First-principles data

compound	space group	case	functional	result
Ca3(PO4)2	R-3	(0001) surface	DFT-r2SCAN	VBM depth below vacuum 4.89 eV
Si2BAs	I-42d	-	DFT-r2SCAN	magnetic moment per atom 0.00 μB per atom
SrMgSi	Pnma	-	DFT-r2SCAN	shear modulus μ 36 GPa; Young modulus 85 GPa
TiPt2Cd	Pmmn	(010) surface	DFT-r2SCAN	γ_surf 1.33 J m⁻²